First-principles data

PET-MAD-S 1.6+D3(BJ) (machine-learned potential) predicts that In2Ga3AlP6 [C2] has a heat of formation of -0.5 eV atom⁻¹.

LDA gives the (10-10) surface of wurtzite GaSb [P63mc] (3.7 Å film) an E<sub>vac</sub> − E<sub>CBM</sub> of 3.9 eV. In the lab, GaSb (zinc blende, F-43m) shows an electron affinity of 4.06 eV.